{"compound": "gaseous MePO3H2", "system": "name: methylphosphonic acid", "method": "binary-encounter-Bethe (BEB) theory on G0W0 levels//ωB97X-D3(BJ)", "remark": "this method missed its lab check", "peak electron-impact total ionization cross section (TICS) [Å²]": 11.1}
{"compound": "reaction MoH2Cp2(g) + 2 SiH4(g) → MoSi2(s) + CpH(g) + 5/2 C2H2(g) + 9/2 H2(g)", "method": "RPBE//rev-vdW-DF2", "remark": "this method missed its lab check, putting depositions too far uphill", "ΔE_elec of reaction [eV]": 3.32, "Gibbs free energy change at 200 °C for gaseous reactants and products each at 1 bar [eV]": -0.28, "Gibbs free energy change at 300 °C for gaseous reactants and products each at 1 bar [eV]": -0.97, "Gibbs free energy change at 400 °C for gaseous reactants and products each at 1 bar [eV]": -1.66}
{"compound": "clean (0001) face of Al2O3 in the alpha phase", "system": "Cl atom (in Cl2OW; bonded to W, and to Al of the surface) of reacted WOCl4 (split into Cl2OW (on Al and O) and 2 × Cl (on Al)), at a coverage of 0.73/nm²", "method": "HSE06 ΔSCF on r2SCAN+rVV10 geometries", "remark": "its lab check passed, but had no case like this; other products may be lower", "EB(Cl 2p3/2) (adsorbate-free surface E_vac = 0, calibrated to one experimental line) [eV]": 205.04}
{"compound": "ordered In0.5Al0.5P", "space_group": "P-4m2", "system": "Ge_Al defect", "method": "r2SCAN", "remark": "this charge state isn't settled", "Bader charge on Ge for defect charge state q = +1 [e]": 0.80, "Bader charge on Ge for defect charge state q = -1 [e]": 0.57}
{"compound": "a-Ga-Zn-O (cation ratio Ga:Zn = 2:1)", "system": "O atom (bonded to 3 Ga; 2.72 Å from the defect) at interstitial H (charge -1; as H on metal; nearest metals Ga at 1.6 Å, Ga at 3.3 Å, Ga at 3.4 Å, Ga at 3.5 Å and Ga at 3.5 Å)", "method": "r2SCAN", "remark": "not checked against measurements; a learned potential made the glass; usually not the lowest form at this charge; without the cell's charged background, about 0.2 eV higher per unit of positive charge; with the core hole its sign may differ", "O 1s binding energy shift in the initial-state approximation, relative to the O mean in the pristine film [eV]": 0.31, "change in the atom's initial-state O 1s binding energy on introducing the defect [eV]": -0.61}
{"compound": "bixbyite In2O3", "system": "(N_O–Sn_In) defect complex, charge +1, spin 1/2, on the In site with 6 O at a mean 2.18 Å, about C1 symmetry, nucleus: In with 5 O at 2.13 to 2.33 Å and 1 N at 2.22 Å, 2.22 Å from the atom with the most spin", "method": "DD-PBE0 on HSE06 geometries", "remark": "the sign means little, as η is near 1", "CQ(¹¹⁵In) [MHz]": -77.3}
{"compound": "Si(100)-(2×1):H with one H bonded to each Si of every dimer", "system": "band of the twist of CH2 bonded to two C (mixed with the rock of CH3 bonded to C; one mode per cell) at the reacting site after the step Si-H* + Ru(EtCp)(dmpd) → Si-Ru(EtCp)* + Hdmpd (dmpd = 2,4-dimethylpentadienyl), supercell cross-section 1.2 nm²", "method": "r2SCAN+rVV10", "remark": "not checked against measurements; the product may have lower forms", "infrared intensity I⊥ (per cell, field perpendicular to the surface plane) [km/mol]": 2.1}
{"compound": "OH-saturated 4H-SiC(0001), each outermost Si carrying one OH", "system": "ordered monolayer of the silanetriol C2H8O3Si (O-H* + R-Si(OH)3 → O-Si(OH)2R* + H2O, R = ethyl), 1-molecule cell, 4.07 molecules/nm²", "method": "BEEF-vdW on rev-vdW-DF2 geometries", "remark": "this kind of calculation missed its lab check; on the hexagonally stacked one of this polytype's two terraces; such changes were mostly too negative; the silanes aren't cross-linked; the uncoated slab has two close forms, which differ in work function", "ΔWF upon coating (vacuum-level offset, band bending not included) [eV]": -0.08}
{"compound": "Ge", "space_group": "Fd-3m", "system": "ordered alloy with In on 1 of 16 Ge sites, neutral Ge15In supercell, space group F-43m, uniaxial tension along [111], all other stress components relaxed", "method": "r2SCAN", "strain energy at 15% tensile strain [meV per atom]": 157.9, "strain energy at 17.5% tensile strain [meV per atom]": 203.2, "strain energy at 20% tensile strain [meV per atom]": 247.7}
{"compound": "AlRu", "space_group": "Pm-3m", "system": "randomly placed interstitial B atoms, N_defects/N_sites = 6.1/100, static ions, directional average", "method": "r2SCAN + Kubo-Greenwood on PBEsol geometries", "remark": "not checked against measurements", "ρ0 [uOhm cm]": 19.1, "specific residual resistivity of the defects ρ0/c [μΩ cm per % of sites]": 3.1}
{"compound": "amorphous In-Ga-Zn-O (In:Ga:Zn = 4:2:3)", "system": "In atom (bonded to 4 O; to 5 O without the defect; 2.38 Å from the defect) at an O vacancy with one H 3.5 Å away (charge -1; as H on metal; the missing O was bonded to 3 In and 1 Zn; the metals nearest to the vacant site are In at 1.9 Å, In at 2.2 Å, In at 2.2 Å, In at 2.4 Å and Zn at 2.9 Å)", "method": "r2SCAN", "remark": "such values missed their lab check, which had only other elements; a learned potential made the glass; it may ionize in a larger cell; metals trap two of the electrons, and in HSE06 such forms are almost never as stable as charge +1", "quadrupole coupling constant C_Q of ¹¹⁵In [MHz]": 167, "EFG asymmetry parameter η": 0.84}
{"compound": "wurtzite GaN", "space_group": "P63mc", "system": "Li on Ga's site next to Mn on Ga's site, in its lowest form at each charge", "method": "HSE06", "remark": "not checked against measurements", "relaxation volume of the defect with charge -1, electron chemical potential at the VBM [Å3]": 0.5, "charge-state -1 relaxation volume, Fermi level pinned to the conduction band edge [Å3]": -5.6, "dΔE_f/dε for (001) in-plane biaxial strain (positive in tension), q = -1, εF = 0 at the VBM [meV/%]": -39, "strain derivative of the defect formation energy for uniaxial stress along [100] (tensile strain positive), charge state -1, EF at the VBM, minimum over defect orientations [meV/%]": -41, "formation energy change per unit tensile strain under [100] uniaxial stress, highest value over orientations, q = -1, EF at the valence band maximum [meV/%]": 1}
{"compound": "argutite (GeO2)", "system": "As_Ge defect, charge 0, spin 1/2, about D2h symmetry, nucleus: Ge with 6 O at 1.87 to 1.92 Å, 2.9 Å from the atom with the most spin, mean of 2 alike", "method": "PBEsol on HSE06 geometries", "remark": "this charge is never the stable one; the sign means little, as η is near 1", "⁷³Ge quadrupolar coupling constant [MHz]": 15.8}
{"compound": "a regular Si-O bond near the interface of HfO2/SiO2 on Si0.75Ge0.25(001) strained to Si", "system": "1.7 Å into the amorphous SiO2 from interface 1, the upper (001) face of Si0.75Ge0.25 against SiO2, total charge 0, reaction: among the atoms of Si-O + H2O, a step that breaks Hf-O and O-H and forms O-H and Si-O", "method": "r2SCAN", "remark": "one path at one site in one model; a more direct path may be much lower; an end point may not be fully relaxed; not checked against measurements", "activation energy of the forward reaction [eV]": 3.00, "reverse barrier [eV]": 0.61}
{"compound": "CaF2", "space_group": "Fm-3m", "system": "(La_Ca–v_F) defect complex, ground-state structure at each charge state q", "method": "DD-r2SCAN", "remark": "the supercell may bias an open shell's anisotropy; not checked against measurements", "lowest diagonal component of the elastic dipole tensor in its principal axes, for charge state -1 and a Fermi level at the valence band edge (positive if it swells the crystal) [eV]": 10.8, "intermediate principal component of the defect elastic dipole in charge state -1, Fermi energy at the valence-band maximum, positive for a defect that expands the host [eV]": 10.8, "largest principal value of the elastic dipole tensor in charge state -1 with the Fermi level at the VBM (positive for lattice expansion) [eV]": 11.8}
{"compound": "NbC", "space_group": "Fm-3m", "system": "Ta migration by the interstitial mechanism", "method": "RPBE on r2SCAN geometries", "remark": "not checked against measurements; the ideal crystal is unstable in this method", "migration barrier in all three dimensions [eV]": 0.64, "solution energy at the highest saddle point, relative to bulk Ta [eV]": 10.43, "ΔE (true interstitial − most stable form, on a host atom's site) [eV]": 0.41, "Em for the direct interstitial mechanism, solute never residing on a host site [eV]": 0.31}
{"compound": "AlSc", "space_group": "Pm-3m", "system": "free-standing 1.18 nm thick (100) film, 7 atomic layers, Al-terminated on both sides, T = 300 K, transport along [010]", "method": "r2SCAN", "remark": "not checked against measurements", "Sharvin conductance per unit width [G₀/nm]": 5.38, "conductance per unit cross-section in the ballistic limit [×10¹⁵ S/m²]": 0.353, "per-area ballistic conductance ratio (G/A)/(G/A)_bulk": 0.931, "conductivity normalised by its bulk value at the same constant τ": 1.05}
{"compound": "rearranged form of bare monoclinic HfO2(001), then modified (O replaced by 2 Br: 0.9 per nm²)", "system": "recoil ejection of Br from the surface, kick along the outward normal to the Br atom, which has 1 Br-Hf bond to the surface and is outermost, 1.06 nm² cell at 0 K", "method": "RPBE on r2SCAN geometries", "remark": "not checked against measurements", "unrelaxed removal energy of neutral Br (all atoms fixed) [eV]": 4.52}
{"compound": "clean p(2×2)-reconstructed Si0.5Ge0.5(100) surface with asymmetric dimers", "system": "O atom (bonded to 2 Si of the surface; one of 3 alike) of reacted O3 (split into 3 × O (on Si)), at a coverage of 0.82/nm²", "method": "r2SCAN+rVV10", "remark": "one random arrangement of the alloy; other products may be lower", "length of the shortest bond from oxygen to surface silicon [angstrom]": 1.62, "maximum O–Si bond distance to the substrate [angstrom]": 1.64, "height h above the top non-H atom of the adsorbate-free slab [angstrom]": -3.3}
{"compound": "amorphous In-Zn oxide (In:Zn = 5:1)", "system": "O atom (bonded to 3 In and 1 Zn; 2.17 Å from the defect) at an O vacancy holding two H (charge +2; as one H on metal and a hydroxyl; the missing O was bonded to 3 In; nearest metals In at 2.0 Å, In at 2.1 Å, In at 2.3 Å, Zn at 3.4 Å and In at 3.6 Å)", "method": "r2SCAN", "remark": "such values missed their lab check; a learned potential made the glass", "oxygen-17 quadrupolar coupling C_Q [MHz]": 2.09, "EFG asymmetry parameter η": 0.68}
{"compound": "tetragonal TiSrO3", "system": "Re_Ti defect, charge +1, spin 1, about C1 symmetry, nucleus: O with 1 Ti at 1.91 Å, 1 Re at 2.00 Å and 2 Sr at 2.75 to 2.77 Å, 2.0 Å from the atom with the most spin", "method": "PBEsol on HSE06 geometries", "remark": "some of the distortion may be the host's own", "¹⁷O A_iso [MHz]": 2.28, "anisotropic ¹⁷O hyperfine coupling constant b (A∥ = a + 2b) [MHz]": 1.84, "¹⁷O quadrupolar coupling constant CQ [MHz]": -2.41, "∫(ρ↑ − ρ↓) dV over the atom's Voronoi cell [electrons]": 0.072}
{"compound": "adsorbate-free Cu (111) facet", "system": "C atom (bonded to 3 H and Si; one of 2 alike) of intact adsorbed SiH2Me2, at a coverage of 1.14/nm²", "method": "r2SCAN ΔSCF on r2SCAN+rVV10 geometries", "remark": "not checked against measurements", "core-level C 1s binding-energy shift (relative to C bonded to 3 H and Si in gaseous SiH2Me2, after adding the adsorbate-free surface's work function) [eV]": -1.26, "initial-state part of the C 1s shift (relative to C bonded to 3 H and Si in gaseous SiH2Me2, after adding the adsorbate-free surface's work function) [eV]": 0.98, "final-state (screening) part of the C 1s shift (relative to C bonded to 3 H and Si in gaseous SiH2Me2, after adding the adsorbate-free surface's work function) [eV]": -2.24}
{"compound": "low-cristobalite SiO2(101) (single-silanol coverage: 4.9 nm⁻²)", "system": "band of the antisymmetric C-H stretch of CH3 bonded to Si (6 modes per cell) at the reacting site before the step O-SiMe3* + HfCl4 → O-HfCl3* + SiMe3Cl (earlier: SiMe3(NMe2) binds at O-H and loses NMe2 as HNMe2), supercell cross-section 1.6 nm²", "method": "rev-vdW-DF2", "remark": "such values missed their lab check in r2SCAN+rVV10", "harmonic vibrational frequency (intensity-weighted average) [cm⁻¹]": 3010}
{"compound": "ordered Mg0.5Zn0.5O", "space_group": "Pmc21", "system": "Li_Zn defect, ordered phase of the alloy", "method": "r2SCAN", "number of unpaired electrons (q = 0)": 1, "number of unpaired electrons (q = -1)": 0.0}